Simulation summary

Crystal	System	Theory	Remark	Result
Ga dangling-bond centre with two As and one O neighbours near the interface of Al2O3 and cation-terminated In0.5Ga0.5As(001)	0.5 Å into the In0.5Ga0.5As from interface 2, the lower cation-terminated (001) face of In0.5Ga0.5As against Al2O3, total charge 0, reaction: among the atoms of Ga• + HF, a step that breaks In-As, In-F, Al-O and O-H and forms Ga-F, In-H and Al-F	HISS	one path at one site in one model; the products have a lower arrangement; not checked against measurements	EFS relative to neutral DB + HF(g) -0.03 eV
Ge•(Si₂Ge) dangling bond near the relaxed Si0.5Ge0.5(001)/SiO2 boundary	0.9 Å into the Si0.5Ge0.5 from interface 1, total charge 0, reaction: Ge• + HF → Ge-F + H	r²SCAN+rVV10	one path at one site in one model; the released atom ends up bonded, not free; the products have a lower arrangement; not checked against measurements	EFS relative to neutral DB + HF(g) -0.12 eV
a Si dangling bond (backed by three Si) near the interface of Al2O3 on Si(001)	0.9 Å into the Si from interface 1, the upper (001) face of Si against Al2O3, total charge 0, reaction: Si• + HF → Si-F + H	HISS	one path at one site in one model; the released atom ends up bonded, not free; not checked against measurements	EFS relative to neutral DB + HF(g) -0.07 eV; reaction energy from isolated reactants to isolated products 0.54 eV
near-interface dangling-bond defect on a Si atom bonded to three O atoms, in SiO2 on the polar (0001)/(000-1) surfaces of 4H-SiC	4.6 Å into the amorphous SiO2 from interface 1, the Si face, (0001), of 4H-SiC against SiO2, total charge 0, reaction: Si• + HF → Si-F + H	DFT (r2SCAN)	one path at one site in one model; the released atom ends up bonded, not free; an end point may not be fully relaxed; not checked against measurements	EFS relative to neutral DB + HF(g) -3.54 eV; reaction energy from isolated reactants to isolated products -1.04 eV